Formula  Space group  Case  Method  Remark  Result
Ga$_2$InAs$_2$Sb  Imm2, no. 44  (100) slab, 8.4 Å film  HLE17  -  electron affinity 4.67 eV
Cr$_2$LaP$_2$  I4/mmm, no. 139  (101) slab, 10.7 Å film  DFT-PBEsol  doubtful  E$_{vac}$ − E$_F$ 4.36 eV
PdCu2Se4  Imma  neutral Cu-on-Se antisite (next to 2 Cu and 2 Pd), 28-atom cell, from the pure elements  MACE-MPA-0 (machine-learned potential)  -  ΔE$_f$ 1.40 eV
AuPdYMg  F$\bar{4}$3m, no. 216  (110) slab, 11.9 Å film  DFT-PBEsol  -  N(E) within ~0.2 eV of E$_F$ 0.617 states/eV per atom
fcc Ir  Fm-3m  Co substituting for Ir, 12.5% Co  DFT-PBEsol  -  lattice parameter a 3.794 Å; average nearest-neighbor distance at the 12-coordinate dopant site 2.683 Å; relative change in volume per atom -2.805 %
W$_2$Ta$_2$S$_7$Se  Cm, no. 8  -  DFT (r2SCAN)  doubtful: it includes the strain energy of another functional's geometry  ΔE$_f$ -1.03 eV atom⁻¹
HfZrC2  P-3m1  neutral Zr vacancy (site 1 of 2), 36-atom cell  r²SCAN+SOC  -  N(E) within ~0.4 eV of E$_F$ 0.282 states/eV per atom
In5Te2SeS2  R-3m  (11-20) surface, 6.2 Å film  hybrid DFT (HSE06)  -  N(E) within ~0.2 eV of E$_F$ 0.131 states/eV per atom